The (101) surface of Cs3IO5 [P4/nmm] was studied in r2SCAN, where its E_surf equals 0.25 J m⁻². Within r2SCAN, the (001) surface plane of Zr4PtGa [I422, tetragonal] is found to have an E_surf of 1.79 J m⁻². Within r2SCAN, the (111) surface of MnGa7Al24N32 [Cm] is found to have an E_surf of 2.12 J m⁻². Within r²SCAN+rVV10, the (310) surface plane of CsAuSnS3 [C2/m, monoclinic] is found to have an E_surf of 0.24 J m⁻². The (011) surface plane of Ca3Bi2O [Pbam, orthorhombic] was studied in r2SCAN, where its E_surf equals 0.55 J m⁻². Within r2SCAN, the (10-10) surface plane of Fe6Ge2B [P-62m, hexagonal] is found to have an E_surf of 1.62 J m⁻². Within r²SCAN+rVV10, the (021) surface plane of LaGeBi [Cmcm, orthorhombic] is found to have an E_surf of 0.81 J m⁻². The (001) surface of HfCuGe [Pnma] was studied in r2SCAN, where its E_surf equals 1.77 J m⁻². Within r2SCAN, the (111) surface plane of SrB2S4 [P2_1/c, monoclinic] is found to have an E_surf of 0.35 J m⁻². Within r2SCAN, the (211) surface plane of zinc-blende GeSi [F-43m, cubic] (remark: may be polar) is found to have an E_surf of 1.41 J m⁻². The (10-13) surface plane of Lu4SnN3 [P6_3/mmc, hexagonal] was studied in r2SCAN (remark: perhaps lowered by a distortion), where its E_surf equals 1.67 J m⁻². The (010) surface of BaNd2NiO5 [Immm] was studied in r²SCAN+U, where its E_surf equals 0.88 J m⁻². Within r2SCAN, the (11-20) surface plane of Ti3Ni4Ga2 [P-3m1, trigonal] (non-spin-polarized) is found to have an E_surf of 1.97 J m⁻². Within r2SCAN, the (201) surface plane of VRh [Cmmm, orthorhombic] is found to have an E_surf of 2.50 J m⁻². The (101) surface of Ag16BiIn7B8S32 [I-4] was studied in r2SCAN, where its E_surf equals 0.40 J m⁻². The (001) surface plane of ScZr3Sb2 [I4mm, tetragonal] was studied in r2SCAN, where its E_surf equals 1.07 J m⁻². The (001) surface plane of SrNb2O4 [Pbcm, orthorhombic] was studied in r2SCAN (remark: may be polar), where its E_surf equals 1.77 J m⁻². Within r2SCAN, the (121) surface of La2Ga4O9 [Pbam] (remark: perhaps lowered by a distortion) is found to have an E_surf of 0.97 J m⁻². Within r²SCAN+rVV10, the (103) surface plane of Ag2CuPTe4 [I-4, tetragonal] is found to have an E_surf of 0.45 J m⁻². Within r2SCAN, the (021) surface of Fe2Pt3Al [Cmmm] is found to have an E_surf of 2.02 J m⁻². The (11-21) surface plane of HoGaGe [P6_3/mmc, hexagonal] was studied in r2SCAN (remark: perhaps lowered by a distortion), where its E_surf equals 0.76 J m⁻². The (131) surface plane of Ti3S [Cmcm, orthorhombic] was studied in r2SCAN, where its E_surf equals 1.87 J m⁻². Within r2SCAN, the (100) surface of Ag16Ga8B8SeS31 [P1] is found to have an E_surf of 0.36 J m⁻². Within r2SCAN, the (001) surface plane of Sr23Hf4OsO32 [Cmmm, orthorhombic] is found to have an E_surf of 0.65 J m⁻².